With HSE06 (relaxed in HSE06), we obtain for N on O's site in amorphous InGaZnO4 (at an O site originally bonded to Ga at 1.83 Å, Ga at 1.85 Å, Zn at 1.96 Å) (remark: a learned potential made the glass; not checked against measurements, and a related check on crystals missed; the RPA puts such levels lower in energy; one site in one model) a (1+/1-) transition level below the conduction band of 0.98 eV.